DFT results

| compound | system | functional | remark | result |
|---|---|---|---|---|
| amorphous indium gallium oxide with an atomic In:Ga ratio of 1:2 | O atom (neighbours Ga at 1.82 Å (which has 4 O), Ga at 1.96 Å (3 O), In at 2.10 Å (5 O); 2.35 Å from the defect) at an O vacancy (charge 0; the missing O was bonded to 1 In and 2 Ga; nearest metals Ga at 1.5 Å, In at 1.9 Å, Ga at 2.4 Å, In at 3.2 Å and Ga at 3.6 Å), spectral broadening 1 eV, measured ZnO peak used as the energy calibration standard | r²SCAN with half a core hole | such values missed their lab check; a learned potential made the glass | oxygen K-edge XAS onset (0.25 Mb cross-section threshold) 531.93 eV; centre of gravity of the oxygen K-edge X-ray absorption spectrum over 528–548 eV 538.75 eV; position of the 1st of 3 absorption peaks at the O K edge 533.6 eV; O K-edge absorption peak energy (2nd of 3 peaks) 537.6 eV; O K-edge XANES peak position (peak 3 of 3) 545.8 eV |
| In-Ga-Zn oxide (amorphous, 1:2:1 metal atomic ratio) | hydroxyl's O at interstitial H (charge +1) | r²SCAN with half a core hole | such values missed their lab check; a learned potential made the glass; some sites include a lasting rearrangement of the glass | O K-edge absorption onset averaged over the 3 sites bonded to 2 In and 1 Zn (0.25 Mb threshold, 1 eV broadening, calibrated to the measured ZnO peak) 533.64 eV; O K-edge absorption onset averaged over the 5 sites bonded to 1 In and 1 Ga (0.25 Mb threshold, 1 eV broadening, calibrated to the measured ZnO peak) 533.74 eV; mean O K-edge NEXAFS onset of the 3 sites having 1 In, 1 Ga and 1 Zn as bonded neighbours (threshold of 0.25 Mb, spectra broadened by 1 eV and calibrated to the experimental peak of ZnO) 534.04 eV; site-averaged O K-edge XANES centroid (32 sites, range 528–548 eV, broadening 1 eV, aligned to the experimental ZnO peak) 540.23 eV; centre of gravity of the oxygen K-edge X-ray absorption from 528 to 548 eV, with 1 eV broadening and the energy scale set by the measured ZnO peak, smallest of 32 site values 539.66 eV; center of gravity of the O K-edge absorption spectrum between 528 and 548 eV (broadened by 1 eV, calibrated against the measured peak of ZnO, highest of 32 sites) 540.83 eV |